compound, space group, functional, remark, calculated Eg [eV]
tetragonal Cu2Mn2AsP, P4mm, PW91, not the ground state, 0.00